Computed values

## monoclinic Ba<sub>2</sub>V<sub>3</sub>O<sub>9</sub> (space group P2<sub>1</sub>), +2.25% uniaxial deformation along [001], cell otherwise fixed
r²SCAN results
average distance from each atom to its closest neighbor: 1.839 Å
minimum distance from V to its nearest neighbors: 1.647 Å
distance from V to its farthest first-shell neighbor: 1.827 Å

## tetragonal SrFeCoSi<sub>2</sub> (space group I-4m2), +2.25% biaxial (001) strain at constant perpendicular cell length
r²SCAN results
average distance from each atom to its closest neighbor: 2.473 Å
minimum distance from Co to its nearest neighbors: 2.262 Å
distance from Co to its farthest first-shell neighbor: 2.262 Å